Relaxed structures from a DFT study of interstitial Pt in B4C (Cm)

They can include metastable forms and reference structures, such as a clean host or a free molecule. Learned potentials proposed many of the starting structures, and made any amorphous part.

A periodic cell (B96C24Pt, charge +4), relaxed in r2SCAN with forces of up to 0.27 eV/Å left:
121
Lattice="-4.8622 0 8.8409 -8.7521 -5.594 -0.0004 8.7521 -5.594 0.0004" pbc="T T T"
B -4.448 -8.291 0.029
C -2.645 -8.277 0.031
B -0.005 -5.626 0.026
C 1.725 -5.623 0.001
B 6.916 -5.536 0.018
C -2.603 -3.012 0.007
B -4.52 -2.993 0.051
Pt 5.175 -6.761 0.314
B 0.845 -9.783 0.521
B 5.203 -4.023 0.541
B 0.86 -1.494 0.518
B 0.87 -7.058 0.551
B -3.523 -6.917 0.564
B -3.526 -4.323 0.558
B 0.867 -4.192 0.551
B -2.047 -9.259 1.331
B -0.636 -10.353 1.38
B -1.99 -7.462 1.386
B -6.409 -6.524 1.362
B 2.371 -6.509 1.374
B -6.428 -4.753 1.365
B 2.38 -4.708 1.373
B -2.017 -3.809 1.387
B -1.947 -2.042 1.411
B -0.59 -0.987 1.439
B 3.68 -7.659 1.542
B -4.973 -7.458 1.473
B -0.562 -6.521 1.471
B -0.56 -4.731 1.47
B -4.992 -3.828 1.501
B 3.771 -3.676 1.461
B 0.897 -9.794 2.286
B 0.948 -7.056 2.306
B -3.439 -6.973 2.317
B -3.465 -4.299 2.333
B 0.943 -4.204 2.303
B 5.286 -4.22 2.284
B 0.933 -1.47 2.288
B -3.453 -1.452 2.397
B -2.558 -8.407 2.828
B -6.998 -5.632 2.814
B 1.828 -5.62 2.825
B -2.565 -2.885 2.838
B -4.359 -8.403 2.927
B -8.781 -5.642 2.914
B 0.037 -5.631 2.933
B -4.394 -2.882 2.965
C 1.051 -8.435 3.111
C 5.433 -5.624 3.082
C 1.072 -2.83 3.121
C -3.306 -5.641 3.177
B -0.281 -8.42 3.618
B -4.67 -5.632 3.605
B 4.094 -5.648 3.592
B -0.273 -2.836 3.6
C -1.621 -8.425 4.115
C -6.026 -5.633 4.08
C 2.766 -5.633 4.126
C -1.611 -2.84 4.108
C -5.063 -8.411 4.407
C -9.483 -5.638 4.397
C -0.683 -5.646 4.415
B -6.829 -2.854 4.44
C -5.096 -2.851 4.437
B 1.956 -2.823 4.421
B -2.453 -0.038 4.427
B -2.414 -5.629 4.46
B 2.874 -4.248 4.925
B -1.571 -9.796 4.952
B -1.553 -7.075 4.981
B -5.948 -6.975 4.955
B 2.794 -7.007 4.976
B -5.948 -4.285 4.963
B -1.552 -4.179 4.966
B -1.579 -1.475 4.954
B -4.374 -9.282 5.75
B -4.415 -7.492 5.783
B -0.04 -6.563 5.785
B -8.824 -6.538 5.774
B -0.047 -4.772 5.755
B -8.815 -4.748 5.769
B -4.433 -3.741 5.79
B -4.446 -1.942 5.793
B -3.006 -10.32 5.857
B 1.359 -7.556 5.882
B -7.389 -7.498 5.878
B -2.989 -6.517 5.899
B -2.993 -4.706 5.887
B -7.397 -3.769 5.867
B 1.418 -3.705 5.868
B -3.032 -0.946 5.859
B -5.726 -9.81 6.683
B -5.85 -6.969 6.704
B -5.866 -4.276 6.709
B -10.257 -4.231 6.691
B -1.486 -4.177 6.721
B -1.51 -1.454 6.694
B -5.904 -1.442 6.721
B -1.471 -7.069 6.754
B 1.513 -4.87 7.134
B -4.969 -8.378 7.237
B -9.378 -5.637 7.217
B -0.619 -5.598 7.215
B -4.998 -2.845 7.237
B -11.171 -5.635 7.322
B -6.795 -2.886 7.348
B -6.781 -8.339 7.385
B -2.421 -5.61 7.363
C -1.395 -8.477 7.531
C 2.929 -5.624 7.494
C -1.368 -2.808 7.532
C -5.738 -5.63 7.553
B -2.737 -8.447 7.997
B -7.09 -5.611 8.006
B -2.719 -2.828 7.992
C 0.521 -5.045 8.265
C -4.058 -8.414 8.535
C -8.433 -5.621 8.507
C -4.051 -2.846 8.519
C -11.88 -5.633 8.818
B -4.839 -0.043 8.794

A periodic cell (B96C24Pt, charge +2), relaxed in r2SCAN with forces of up to 0.19 eV/Å left:
121
Lattice="-4.8622 0 8.8409 -8.7521 -5.594 -0.0004 8.7521 -5.594 0.0004" pbc="T T T"
B 4.332 -8.391 0.001
B 0.868 -9.752 0.506
B 0.922 -7.073 0.508
B -3.502 -6.955 0.51
B 5.227 -6.964 0.522
B -3.731 -4.319 0.539
B 0.848 -4.157 0.514
B 5.247 -4.242 0.51
B 0.896 -1.429 0.515
B -2.157 -3.9 1.003
B -0.781 -4.931 1.083
B -1.999 -9.313 1.322
B -1.989 -7.53 1.31
B -6.356 -6.48 1.342
B 2.389 -6.512 1.339
B -6.4 -4.673 1.338
B 2.405 -4.701 1.308
B -2.002 -1.844 1.341
B -0.572 -10.271 1.408
B -4.94 -7.482 1.426
B 3.794 -7.478 1.434
B -0.542 -6.58 1.405
B 3.815 -3.706 1.418
B -0.56 -0.88 1.414
B -5.022 -3.675 1.45
B 0.93 -9.753 2.26
B -7.766 -6.967 2.286
B -3.419 -6.982 2.257
B 0.951 -7.03 2.265
B 5.315 -6.96 2.276
B -3.483 -4.24 2.261
B 5.325 -4.226 2.255
B 1.212 -4.107 2.345
Pt -0.707 -3.38 2.431
B -2.543 -8.403 2.772
B -6.925 -5.559 2.783
B 1.824 -5.619 2.797
B -4.332 -8.398 2.887
B -8.729 -5.577 2.882
B 0.021 -5.618 2.907
B -4.377 -2.814 2.921
B -2.656 -2.738 2.967
C 1.084 -8.391 3.089
C -3.303 -5.61 3.084
C 5.452 -5.584 3.092
C 1.108 -2.696 3.158
B -4.65 -5.601 3.548
B -0.259 -8.393 3.565
B 4.108 -5.609 3.557
C -1.602 -8.4 4.067
C -5.983 -5.592 4.076
C 2.777 -5.616 4.081
C -1.617 -2.817 4.214
B -2.444 -11.171 4.409
B -6.709 -8.407 4.412
C -5.026 -8.403 4.391
C -9.463 -5.564 4.36
B -2.453 -5.618 4.417
C -0.715 -5.635 4.389
B -6.803 -2.811 4.41
C -5.079 -2.811 4.405
B 0.176 -2.59 4.569
B -1.558 -9.75 4.935
B -1.563 -7.052 4.936
B 2.825 -6.973 4.941
B -5.91 -6.94 4.934
B 2.838 -4.271 4.935
B -5.928 -4.241 4.95
B -1.567 -1.404 4.94
B -1.606 -4.197 4.986
B -8.834 -6.498 5.694
B -0.042 -6.523 5.748
B -8.776 -4.696 5.739
B -0.091 -4.723 5.722
B -4.428 -9.307 5.763
B -7.359 -7.509 5.828
B -4.436 -7.493 5.762
B 1.378 -7.494 5.831
B -7.371 -3.713 5.839
B -4.432 -3.714 5.783
B 1.354 -3.704 5.808
B -4.425 -1.911 5.768
B -2.993 -10.286 5.856
B -3.004 -6.523 5.855
B -3.023 -4.717 5.872
B -3.009 -0.906 5.857
B -1.472 -7.039 6.681
B 2.887 -6.978 6.687
B -5.886 -6.947 6.699
B -10.205 -4.19 6.686
B -5.87 -4.239 6.702
B -1.495 -4.201 6.71
B 2.884 -4.238 6.69
B -1.487 -1.425 6.695
B -5.019 -8.393 7.206
B -9.297 -5.625 7.204
B -0.589 -5.613 7.201
B -4.993 -2.804 7.212
B -6.805 -8.393 7.321
B -11.133 -5.604 7.322
B -2.379 -5.625 7.323
B -6.806 -2.797 7.302
C -1.361 -8.404 7.502
C -5.752 -5.62 7.502
C 3.013 -5.601 7.506
C -1.351 -2.808 7.497
B -2.708 -8.413 7.964
B 1.68 -5.62 8.013
B -2.697 -2.807 7.975
B -6.917 -5.368 8.42
C -4.045 -8.41 8.469
C -8.409 -5.601 8.502
C 0.335 -5.606 8.5
C -4.031 -2.799 8.499
B -4.743 -5.653 8.707
B -4.851 -11.186 8.819
C -7.519 -8.402 8.798
C -11.869 -5.596 8.806
C -3.076 -5.633 8.799
C -7.546 -2.762 8.782
B -0.491 -2.8 8.829

A periodic cell (B96C24Pt), relaxed in r2SCAN with forces of up to 0.14 eV/Å left:
121
Lattice="-4.8622 0 8.8409 -8.7521 -5.594 -0.0004 8.7521 -5.594 0.0004" pbc="T T T"
B 0.839 -9.727 0.518
B 0.843 -7.054 0.518
B 5.242 -6.954 0.52
B -3.422 -6.941 0.477
B -3.509 -4.235 0.518
B 0.794 -4.154 0.501
B 5.337 -4.248 0.476
B 0.797 -1.434 0.501
B -1.959 -9.279 1.34
B -1.961 -7.502 1.338
B -6.306 -6.283 1.309
B 2.456 -4.912 1.304
B -2.016 -3.698 1.344
B -2.015 -1.899 1.342
B -0.581 -10.262 1.423
B 3.8 -7.497 1.429
B -4.8 -7.146 1.389
B 2.336 -6.601 1.363
B -0.581 -6.514 1.424
B -0.606 -4.696 1.432
B -6.417 -4.591 1.36
B 3.958 -4.045 1.387
B -4.952 -3.689 1.431
B -0.607 -0.892 1.435
Pt 2.378 -2.803 1.553
B 0.898 -9.734 2.274
B 0.899 -7.045 2.273
B 5.308 -6.963 2.272
B -3.37 -6.941 2.285
B -3.443 -4.223 2.269
B 0.838 -4.222 2.332
B 5.385 -4.246 2.285
B 0.841 -1.365 2.329
B -2.534 -8.389 2.786
B 1.776 -5.64 2.793
B -6.976 -5.544 2.794
B -2.588 -2.796 2.79
B -4.32 -8.39 2.878
B -8.766 -5.556 2.916
B -0.013 -5.63 2.916
B -4.366 -2.797 2.895
C 1.045 -8.389 3.111
C -3.266 -5.578 3.118
C 5.487 -5.607 3.12
C 0.995 -2.792 3.227
B -4.641 -5.62 3.503
B 4.111 -5.565 3.503
B -0.287 -8.392 3.603
B -0.348 -2.798 3.634
C -5.979 -5.591 4.046
C 2.772 -5.594 4.045
C -1.621 -8.391 4.1
C -1.684 -2.796 4.099
C -5.06 -8.389 4.385
B 1.938 -8.391 4.41
C -9.463 -5.585 4.407
B -2.427 -5.583 4.441
C -0.712 -5.601 4.407
C -5.086 -2.796 4.376
B -2.426 -0.013 4.442
B -6.81 -8.391 4.473
B 2.817 -6.95 4.921
B -5.928 -6.946 4.93
B -5.934 -4.236 4.92
B 2.824 -4.24 4.929
B -1.57 -9.751 4.956
B -1.567 -7.03 4.955
B -1.572 -4.15 4.969
B -1.569 -1.444 4.969
B -4.416 -9.294 5.747
B -4.415 -7.491 5.746
B -4.431 -3.698 5.745
B -4.43 -1.899 5.743
B 1.366 -7.476 5.835
B -8.808 -6.502 5.774
B -0.058 -6.493 5.761
B -8.81 -4.697 5.76
B -0.055 -4.688 5.773
B -7.387 -3.706 5.837
B -3.003 -10.282 5.855
B -7.368 -7.475 5.87
B -3.002 -6.497 5.856
B -3.008 -4.681 5.866
B 1.383 -3.706 5.873
B -3.009 -0.908 5.869
B -1.492 -9.765 6.697
B -5.846 -6.964 6.678
B -1.491 -7.015 6.695
B 2.884 -6.965 6.666
B -5.87 -4.221 6.666
B -1.493 -4.159 6.716
B 2.906 -4.22 6.676
B -1.492 -1.434 6.715
B -4.973 -8.389 7.185
B -9.367 -5.592 7.21
B -0.614 -5.593 7.21
B -5.015 -2.795 7.156
B -6.745 -8.39 7.32
B -11.168 -5.588 7.327
B -2.415 -5.601 7.328
B -6.795 -2.796 7.305
C -1.361 -8.39 7.519
C -5.713 -5.595 7.497
C 3.041 -5.588 7.494
C -1.356 -2.796 7.542
B -7.061 -5.559 7.939
B 1.694 -5.632 7.936
B -2.707 -8.388 7.983
B -2.647 -2.796 8.242
C -4.111 -2.792 8.419
C -4.05 -8.39 8.482
C -8.384 -5.566 8.469
C 0.372 -5.622 8.469
B -9.168 -8.395 8.824
C -7.444 -8.39 8.801
B -0.491 -8.392 8.835
C -11.913 -5.563 8.807
B -4.88 -5.609 8.833
C -3.158 -5.623 8.808
B 3.869 -5.577 8.833
C -7.515 -2.796 8.809

A periodic cell (B96C24Pt, charge +1, net moment 1 μB), relaxed in r2SCAN with forces of up to 0.32 eV/Å left:
121
Lattice="-4.8622 0 8.8409 -8.7521 -5.594 -0.0004 8.7521 -5.594 0.0004" pbc="T T T"
B 0.846 -9.724 0.517
B 0.85 -7.055 0.516
B 5.247 -6.956 0.521
B -3.426 -6.934 0.47
B 5.333 -4.255 0.468
B -3.503 -4.231 0.519
B 0.804 -4.178 0.494
B 0.805 -1.413 0.493
B -1.966 -9.278 1.337
B -1.967 -7.503 1.335
B -6.351 -6.282 1.309
B 2.399 -4.908 1.306
B -2.007 -3.698 1.344
B -2.006 -1.897 1.343
B -0.58 -10.254 1.422
B 3.809 -7.499 1.435
B -4.802 -7.091 1.376
B 2.35 -6.601 1.371
B -0.579 -6.525 1.423
B -0.601 -4.703 1.428
B -6.404 -4.587 1.367
B 3.957 -4.101 1.372
B -4.943 -3.688 1.436
B -0.601 -0.887 1.429
Pt 2.506 -2.799 1.636
B 0.902 -9.73 2.28
B 0.903 -7.05 2.278
B 5.318 -6.966 2.275
B -7.893 -6.938 2.309
B -3.372 -6.941 2.285
B -3.432 -4.221 2.273
B 0.858 -4.246 2.308
B 5.384 -4.246 2.284
B -2.539 -8.39 2.788
B 1.777 -5.653 2.806
B -6.975 -5.533 2.807
B -2.573 -2.796 2.792
B -4.301 -8.39 2.921
B -0.015 -5.637 2.916
B -8.767 -5.549 2.917
B -4.357 -2.797 2.903
C 1.047 -8.389 3.119
C -3.275 -5.578 3.115
C 5.476 -5.608 3.117
C 1.029 -2.791 3.167
B -4.638 -5.596 3.55
B -0.285 -8.391 3.613
B 4.114 -5.593 3.554
B -0.333 -2.799 3.56
C -1.623 -8.39 4.098
C -5.985 -5.588 4.058
C 2.766 -5.596 4.059
C -1.647 -2.795 4.095
C -5.058 -8.388 4.402
B 1.943 -8.391 4.415
C -9.467 -5.58 4.404
B -2.43 -5.587 4.437
C -0.715 -5.603 4.404
C -5.079 -2.796 4.384
B -2.43 -0.007 4.438
B -6.822 -8.39 4.465
B 2.817 -6.955 4.933
B -5.937 -6.947 4.934
B -5.932 -4.232 4.933
B 2.817 -4.238 4.933
B -1.575 -9.748 4.955
B -1.57 -7.033 4.954
B -1.568 -4.155 4.959
B -1.564 -1.437 4.959
B -4.424 -9.293 5.758
B -4.424 -7.489 5.756
B 1.367 -7.48 5.843
B -8.81 -6.493 5.769
B -0.058 -6.497 5.761
B -8.812 -4.691 5.761
B -0.058 -4.695 5.768
B -7.385 -3.706 5.845
B -4.428 -3.697 5.754
B -4.429 -1.898 5.753
B -3.009 -10.28 5.855
B -7.383 -7.475 5.862
B -3.007 -6.501 5.856
B -3.009 -4.683 5.859
B 1.37 -3.71 5.864
B -3.009 -0.909 5.862
B -1.495 -9.762 6.698
B -5.86 -6.966 6.678
B -1.493 -7.019 6.696
B 2.887 -6.965 6.677
B -5.865 -4.221 6.676
B -1.494 -4.169 6.704
B 2.894 -4.219 6.678
B -1.492 -1.424 6.703
B -4.989 -8.389 7.194
B -9.37 -5.588 7.21
B -0.616 -5.597 7.21
B -5.008 -2.796 7.178
B -6.768 -8.391 7.316
B -11.171 -5.586 7.322
B -2.418 -5.602 7.322
B -6.792 -2.797 7.314
C -1.36 -8.39 7.524
C -5.718 -5.601 7.495
C 3.037 -5.585 7.494
C -1.357 -2.796 7.521
B -7.065 -5.556 7.937
B 1.69 -5.634 7.935
B -2.708 -8.389 7.977
B -2.68 -2.795 8.11
C -4.052 -8.39 8.481
C -8.387 -5.56 8.468
C 0.369 -5.628 8.466
C -4.093 -2.793 8.46
B -4.888 -11.157 8.827
B -9.225 -8.393 8.829
C -7.467 -8.389 8.805
C -11.922 -5.564 8.797
B -4.888 -5.623 8.827
C -3.172 -5.621 8.794
B -9.238 -2.798 8.836
C -7.509 -2.795 8.814

A periodic cell (B96C24Pt, charge +3, net moment 1 μB), relaxed in r2SCAN with forces of up to 0.43 eV/Å left:
121
Lattice="-4.8622 0 8.8409 -8.7521 -5.594 -0.0004 8.7521 -5.594 0.0004" pbc="T T T"
B 0.853 -9.759 0.51
B 0.919 -7.069 0.505
B -3.502 -6.963 0.512
B 5.211 -6.956 0.514
B -3.753 -4.328 0.531
B 5.246 -4.242 0.511
B 0.841 -4.137 0.528
B 0.915 -1.427 0.508
B -2.195 -3.874 1.049
B -0.824 -4.923 1.078
B -2.001 -9.316 1.328
B -1.99 -7.534 1.313
B -6.348 -6.478 1.344
B 2.395 -6.503 1.344
B -6.407 -4.673 1.342
B 2.422 -4.713 1.307
B -2.03 -1.872 1.311
B -0.585 -10.285 1.419
B -4.937 -7.483 1.43
B 3.789 -7.481 1.436
B -0.545 -6.582 1.39
B -5.033 -3.673 1.45
B 3.82 -3.702 1.422
B -0.548 -0.906 1.43
B 0.925 -9.748 2.265
B -7.751 -6.961 2.296
B -3.418 -6.986 2.26
B 0.946 -7.014 2.268
B 5.318 -6.974 2.274
B -3.507 -4.247 2.26
B 5.326 -4.232 2.258
Pt -0.616 -3.342 2.335
B 1.27 -4.082 2.365
B -2.542 -8.406 2.777
B -6.923 -5.55 2.791
B 1.845 -5.613 2.8
B -4.33 -8.402 2.894
B -8.727 -5.573 2.89
B 0.015 -5.586 2.924
B -4.386 -2.817 2.92
B -2.635 -2.785 2.915
C 1.076 -8.374 3.088
C -3.305 -5.614 3.081
C 5.458 -5.598 3.083
C 1.142 -2.682 3.172
B -0.266 -8.395 3.577
B -4.648 -5.607 3.558
B 4.12 -5.611 3.57
C -1.607 -8.401 4.074
C -5.982 -5.591 4.081
C 2.786 -5.615 4.088
C -1.574 -2.829 4.17
B -6.7 -8.403 4.434
C -5.02 -8.401 4.4
C -9.459 -5.567 4.361
B -2.456 -5.614 4.413
C -0.717 -5.622 4.395
B 6.309 -5.585 4.403
B -6.807 -2.807 4.41
C -5.082 -2.81 4.403
B 0.179 -2.59 4.596
B -1.561 -9.754 4.934
B -1.566 -7.048 4.936
B 2.823 -6.974 4.944
B -5.907 -6.934 4.945
B 2.843 -4.271 4.944
B -5.93 -4.24 4.948
B -1.559 -1.411 4.921
B -1.59 -4.202 4.968
B -8.834 -6.505 5.693
B -8.778 -4.7 5.738
B -0.086 -4.718 5.727
B -4.424 -9.307 5.768
B -7.353 -7.506 5.842
B -4.432 -7.488 5.77
B 1.375 -7.494 5.832
B -0.042 -6.519 5.752
B -7.375 -3.713 5.836
B -4.434 -3.712 5.78
B 1.359 -3.701 5.817
B -4.427 -1.912 5.766
B -3.01 -0.918 5.848
B -2.995 -10.294 5.852
B -3.006 -6.514 5.856
B -3.022 -4.705 5.862
B -1.476 -7.033 6.681
B 2.884 -6.98 6.688
B -5.883 -6.948 6.714
B -10.21 -4.194 6.682
B -5.872 -4.235 6.701
B -1.492 -4.191 6.703
B 2.888 -4.239 6.698
B -1.49 -1.431 6.687
B -5.016 -8.393 7.213
B -9.309 -5.631 7.198
B -0.593 -5.607 7.202
B -4.994 -2.803 7.213
B -6.802 -8.394 7.33
B -11.138 -5.609 7.315
B -2.385 -5.609 7.319
B -6.809 -2.8 7.299
C -1.371 -8.403 7.495
C -5.757 -5.608 7.513
C 3.009 -5.606 7.509
C -1.342 -2.806 7.493
B -2.717 -8.423 7.96
B 1.674 -5.618 8.007
B -2.69 -2.809 7.96
B -6.954 -5.388 8.392
C -4.05 -8.415 8.483
C -8.43 -5.609 8.501
C 0.33 -5.602 8.501
C -4.021 -2.797 8.494
B -4.752 -5.657 8.721
C -7.517 -8.406 8.801
B -0.536 -8.394 8.829
C -11.872 -5.598 8.805
C -3.085 -5.623 8.805
C -7.563 -2.765 8.77
B -0.49 -2.801 8.829
B -4.857 -0.013 8.818

A periodic cell (B96C24Pt, charge -2), relaxed in r2SCAN with forces of up to 0.23 eV/Å left:
121
Lattice="-4.8622 0 8.8409 -8.7521 -5.594 -0.0004 8.7521 -5.594 0.0004" pbc="T T T"
B 4.357 -8.391 0.018
B 0.823 -9.73 0.513
B 0.83 -7.049 0.515
B 5.241 -6.966 0.528
B -3.507 -4.22 0.53
B 0.764 -4.163 0.495
B 0.762 -1.426 0.493
B -3.446 -6.902 0.556
B 5.306 -4.283 0.557
B -1.968 -9.289 1.343
B -1.969 -7.489 1.343
B -6.49 -6.328 1.322
B 2.274 -4.859 1.327
B -2.014 -3.693 1.327
B -2.015 -1.9 1.323
B -0.599 -10.259 1.415
B 2.312 -6.583 1.358
B -0.596 -6.519 1.419
B -0.625 -4.706 1.422
B -6.441 -4.606 1.353
Pt 2.882 -2.792 1.399
B -0.627 -0.883 1.423
B 3.793 -7.489 1.454
B -4.958 -3.695 1.455
B -4.807 -6.721 1.669
B 3.948 -4.449 1.679
B 0.878 -9.74 2.274
B 0.881 -7.038 2.275
B 5.339 -6.953 2.292
B -3.409 -4.232 2.292
B 0.872 -4.216 2.272
B 0.87 -1.371 2.269
B -3.272 -9.888 2.356
B -3.276 -6.893 2.354
B -2.493 -8.391 2.79
B 1.732 -5.638 2.832
B -7.023 -5.546 2.829
B -2.559 -2.795 2.788
B -8.787 -5.566 2.918
B -0.032 -5.619 2.919
B -4.345 -2.796 2.908
B -4.242 -8.394 3.002
C 1.057 -8.389 3.102
B -4.659 -5.801 3.075
C -3.175 -5.545 3.148
B 4.091 -5.388 3.08
C 1.056 -2.794 3.095
C 5.575 -5.641 3.151
B -0.263 -8.391 3.62
B -0.282 -2.798 3.581
C -5.921 -5.605 3.982
C 2.831 -5.585 3.988
C -1.594 -8.391 4.122
C -1.613 -2.795 4.095
B -6.803 -8.389 4.422
C -5.04 -8.392 4.431
C -9.473 -5.585 4.424
C -0.717 -5.6 4.424
B -6.782 -2.799 4.398
C -5.061 -2.797 4.377
B -2.44 -5.565 4.47
B -2.441 -0.032 4.471
B -5.924 -6.929 4.901
B 2.858 -6.92 4.881
B -5.892 -4.27 4.879
B 2.829 -4.258 4.903
B -1.572 -9.757 4.972
B -1.568 -7.024 4.969
B -1.557 -4.154 4.976
B -1.554 -1.44 4.977
B -4.425 -3.701 5.749
B -4.424 -1.901 5.745
B -4.44 -9.3 5.778
B -7.381 -7.475 5.832
B -4.438 -7.488 5.774
B 1.388 -7.475 5.812
B -8.807 -6.492 5.779
B -0.05 -6.497 5.772
B -8.805 -4.693 5.768
B -0.053 -4.7 5.776
B -7.365 -3.713 5.813
B 1.372 -3.71 5.832
B -3.015 -10.286 5.87
B -3.013 -6.496 5.871
B -3.007 -4.675 5.876
B -3.008 -0.917 5.879
B 2.887 -6.963 6.65
B -5.866 -4.227 6.648
B -1.496 -9.767 6.71
B -5.884 -6.965 6.672
B -1.494 -7.015 6.709
B -1.493 -4.165 6.713
B 2.865 -4.223 6.672
B -1.492 -1.429 6.716
B -5.026 -8.391 7.202
B -9.37 -5.59 7.224
B -0.616 -5.596 7.223
B -5.01 -2.798 7.164
B -6.818 -8.392 7.308
B -11.176 -5.593 7.332
B -2.422 -5.595 7.333
B -6.792 -2.797 7.281
C -1.382 -8.39 7.541
C -5.752 -5.596 7.491
C 2.995 -5.593 7.491
C -1.373 -2.798 7.51
B -2.734 -8.39 7.994
B -7.079 -5.582 8.005
B 1.672 -5.602 8.01
B -2.659 -2.794 8.255
C -4.083 -8.389 8.483
C -8.41 -5.55 8.492
C 0.341 -5.632 8.494
C -4.121 -2.795 8.454
C -7.566 -8.389 8.832
C -11.947 -5.553 8.8
B -4.911 -5.615 8.824
C -3.188 -5.627 8.803
B 3.837 -5.572 8.822
C -7.515 -2.795 8.799
B -0.446 -2.801 8.776

A periodic cell (B96C24Pt, charge -1, net moment 1 μB), relaxed in r2SCAN with forces of up to 0.30 eV/Å left:
121
Lattice="-4.8622 0 8.8409 -8.7521 -5.594 -0.0004 8.7521 -5.594 0.0004" pbc="T T T"
B 4.366 -8.392 0.01
B 4.357 -2.804 0.005
B 0.828 -9.724 0.515
B 0.834 -7.055 0.516
B 5.245 -6.964 0.525
B -3.451 -6.916 0.537
B 5.306 -4.271 0.534
B -3.503 -4.225 0.526
B 0.784 -4.165 0.495
B 0.782 -1.423 0.494
B -1.97 -9.278 1.338
B -1.97 -7.5 1.337
B -6.44 -6.284 1.334
B 2.321 -4.904 1.336
B -2.009 -3.693 1.332
B -2.01 -1.9 1.329
B -0.597 -10.257 1.416
B 2.314 -6.608 1.367
B -0.594 -6.52 1.419
B -0.612 -4.7 1.424
B -6.439 -4.581 1.364
B -0.615 -0.888 1.425
B 3.801 -7.493 1.451
B -4.951 -3.693 1.453
Pt 2.708 -2.796 1.479
B -4.807 -6.845 1.617
B 3.952 -4.336 1.612
B -3.291 -9.888 2.338
B 0.874 -9.734 2.278
B 0.877 -7.045 2.278
B 5.332 -6.956 2.286
B -3.293 -6.892 2.339
B -3.416 -4.227 2.286
B 0.877 -4.222 2.283
B 0.875 -1.366 2.282
B -2.52 -8.391 2.806
B 1.737 -5.648 2.829
B -7.017 -5.536 2.827
B -2.563 -2.794 2.79
B -8.785 -5.563 2.917
B -0.031 -5.623 2.918
B -4.343 -2.796 2.906
B -4.275 -8.39 2.99
C 1.049 -8.389 3.11
B -4.656 -5.824 3.118
C 5.556 -5.634 3.143
C -3.195 -5.549 3.141
B 4.096 -5.367 3.12
C 1.044 -2.795 3.127
B -0.27 -8.391 3.626
B -0.298 -2.797 3.594
C -5.923 -5.61 3.983
C 2.829 -5.578 3.985
C -1.606 -8.391 4.118
C -1.628 -2.795 4.099
B -6.811 -8.389 4.442
C -5.053 -8.389 4.43
C -9.472 -5.586 4.42
C -0.718 -5.599 4.42
B -6.779 -2.798 4.396
C -5.058 -2.795 4.373
B -2.44 -5.568 4.465
B -2.439 -0.028 4.465
B -5.93 -6.93 4.909
B 2.864 -6.921 4.877
B -5.885 -4.267 4.876
B 2.825 -4.255 4.908
B -1.573 -9.756 4.97
B -1.569 -7.025 4.968
B -1.56 -4.153 4.976
B -1.557 -1.44 4.977
B -4.42 -3.699 5.745
B -4.42 -1.899 5.742
B -4.437 -9.298 5.777
B -7.383 -7.473 5.843
B -4.436 -7.487 5.774
B 1.391 -7.473 5.809
B -8.807 -6.492 5.778
B -0.049 -6.498 5.766
B -8.803 -4.692 5.764
B -0.053 -4.699 5.775
B -7.362 -3.714 5.81
B 1.37 -3.712 5.844
B -3.013 -10.285 5.868
B -3.011 -6.497 5.87
B -3.006 -4.677 5.876
B -3.006 -0.915 5.878
B 2.892 -6.963 6.646
B -5.86 -4.226 6.645
B -1.493 -9.765 6.707
B -5.88 -6.963 6.675
B -1.49 -7.017 6.706
B -1.489 -4.167 6.719
B 2.872 -4.223 6.674
B -1.488 -1.427 6.72
B -5.022 -8.39 7.203
B -9.365 -5.589 7.222
B -0.611 -5.597 7.22
B -5.011 -2.797 7.158
B -6.815 -8.392 7.315
B -11.171 -5.588 7.332
B -2.416 -5.6 7.333
B -6.79 -2.797 7.28
C -1.376 -8.391 7.537
C -5.737 -5.594 7.492
C 3.013 -5.594 7.49
C -1.368 -2.797 7.53
B -2.729 -8.391 7.986
B -7.071 -5.569 7.977
B 1.68 -5.621 7.976
B -2.672 -2.793 8.207
C -4.118 -2.793 8.446
C -4.077 -8.389 8.48
C -8.398 -5.56 8.489
C 0.355 -5.627 8.488
C -7.558 -8.39 8.837
B -4.9 -5.616 8.825
C -3.176 -5.632 8.806
B 3.849 -5.57 8.823
C -11.934 -5.549 8.803
C -7.511 -2.796 8.797
